According to r2SCAN+rVV10 shifted to the HSE06 gap, UI2Br4 [P-1] has a theoretical onset above band gap of 0.31 eV, an onset of direct absorption at 10 per μm of 2.14 eV and an efficiency of an ideal solar cell 0.5 μm thick by direct absorption of 21.0 %.
At the r2SCAN+rVV10 shifted to the HSE06 gap level, monoclinic ordered Hg0.5Cd0.5S [#11] shows a theoretical onset above band gap of 0.03 eV, an onset of direct absorption at 10 per μm of 2.54 eV, a direct absorption at 589 nm of 4.8 per μm and an efficiency of an ideal solar cell 0.5 μm thick by direct absorption of 30.5 %.